DFT results

| formula | symmetry | case | theory | remark | result | measured |
|---|---|---|---|---|---|---|
| strontium hexafluorosilicate (SrSiF₆) | R3̄m, rhombohedral | - | a search for hops corrected in HSE06 (with a learned potential, which alone relaxed some or all structures) | - | migration barrier for F by vacancies in all three directions, by HSE06 0.945 eV | - |
| Li₄YAs₂ | R3̄m, rhombohedral | - | r²SCAN | - | volume 16.9 Å³/atom | - |
| (001)-oriented ZrPt₂In₇ surface | I4/mmm, tetragonal | - | r²SCAN | - | surface energy 0.94 J/m2 | - |
| InSiTe3 | P-31m | Ga on Te's site | the study of a defect in DD-RSH-CAM (with r2SCAN+rVV10's lattice and size correction) | - | defect's donor level by DD-RSH-CAM, below the conduction-band bottom 0.26 eV; defect's acceptor level by DD-RSH-CAM, above the valence-band top 0.80 eV; defect's deepest level by DD-RSH-CAM, from the nearer band edge 0.26 eV | - |
| Fe8Ir | I4/mmm | - | r²SCAN | - | density 9.67 g/cm³; energy above competing phases 6 meV/atom; cohesive energy 5.02 eV/atom; states at Fermi level 0.67 per eV per atom | - |
| ordered HgTe₀.₂₅Se₀.₅S₀.₂₅ | I4̄2m, tetragonal | point defect V_Hg[0], Hg-rich limit | r2SCAN+rVV10 | - | formation energy 1.47 eV | - |
| BaMn2Ge2 | I4/mmm | - | r²SCAN | - | volume 21.9 Å³/atom | - |
| Al₂GeTe | I4̄2d, tetragonal | point defect Zn_Al | the study of a defect (r2SCAN, against HSE06's band edges) | - | defect's formation energy in mid-gap, under the growth that favours it 0.43 eV | - |
| BaIrO3 | C2/c | (110) surface | r²SCAN | on the second side of (110), next to Ba and O | barrier to splitting gaseous H2 in r2SCAN 0.842 eV; barrier to splitting adsorbed H2 in r2SCAN 0.92 eV; transition-state energy for splitting H2 in r2SCAN 0.84 eV | - |
| Ca₁₆AlV₁₅O₄₈ | P1̄, triclinic | - | r2SCAN+U | the magnetic order is undecided | net magnetic moment 0.12 μB/atom | - |
| Sc3Ga5O12 | Cm | - | DD-r2SCANH with spin-orbit coupling | - | calculated band gap 6.11 eV | - |
| (001)-oriented LiAl₂Te₃I surface | Cm, monoclinic | - | r2SCAN+rVV10 | may be polar | surface energy 0.36 J/m2 | - |
| Sm₅TlGa₂ | I4/mcm, tetragonal | non-spin-polarized | r²SCAN | - | density 8.10 g/cm³; states at Fermi level 0.772 per eV per atom | - |
| Ca₃Zr₂O₇ | Cmcm, orthorhombic | - | r2SCAN+rVV10 | - | volume 13.5 Å³/atom | - |
| neodymium antimonide (NdSb) | Fm3̄m, cubic | - | r²SCAN | - | formation energy -1.45 eV/atom | formation enthalpy = -58.8 kcal/mol (NaCl type) |
| MnGa₂ | P4/mmm, tetragonal | - | r2SCAN+rVV10 | - | bulk modulus 92 GPa | - |
| Sr₄FePtO₈ | Cmmm, orthorhombic | - | r²SCAN | - | net magnetic moment 0.00 μB/atom | - |
| LaNi2Rh3 | P6/mmm | - | r²SCAN | - | shear modulus 73 GPa; Young's modulus 192 GPa | - |
| C4P2F12 | P-1 | - | DD-r2SCANH | - | excess of the least direct gap over the band gap by DD-r2SCANH 0.19 eV | - |
| Mg6TiO8 | Fm-3m | - | r2SCAN+U | - | bulk modulus 148 GPa | - |
| TaFe₇Co₂₄ | Pm3̄m, cubic | - | r²SCAN | - | bulk modulus 203 GPa | - |
| (011)-oriented Sr₂CdWO₆ surface | P2₁/c, monoclinic | - | r2SCAN+rVV10 | - | surface energy 1.32 J/m2 | - |
| orthorhombic lutetium molybdate | - | - | HSE06 | - | net magnetic moment 0.00 μB/atom | - |
| orthorhombic indium monosulfide | Pnnm, orthorhombic | - | a fit to the RPA's screening (on r2SCAN's bands) | - | inverse range of the screening 1.24 Å⁻¹ | - |
| LaPrCr2O6 | Pmc21 | - | HSE06 | 4f levels left out | calculated least direct gap 4.45 eV | - |
| (101)-oriented Pd₇InGe₂ surface | I4/mmm, tetragonal | - | r²SCAN | - | surface energy 1.33 J/m2 | - |
| LiMoS₂ | P1̄, triclinic | - | HSE06 | - | calculated least direct gap 1.63 eV; calculated band gap with spin-orbit coupling 1.59 eV | - |
| α-calcium pentafluoroaluminate | - | - | HSEsol | - | formation energy -3.93 eV/atom | - |
| (101̄0)-oriented Mg₃Zn₁₁ surface | P6̄m2, hexagonal | - | r²SCAN | - | adsorption energy of whole CH4 in r2SCAN -0.09 eV | - |
| Be₃₁NiO₃₂ | Fmm2, orthorhombic | - | r²SCAN | - | bulk modulus 209 GPa | - |
| (202̄1)-oriented CaAl₂P₂ surface | P6₃/mmc, hexagonal | - | r²SCAN | may be polar | surface energy 0.98 J/m2 | - |
| (100)-oriented NaSnF₅ surface | C2/c, monoclinic | - | r²SCAN | - | adsorption energy of CO by the try's functional -0.242 eV; length of the adsorbed CO's bond 1.122 Å | - |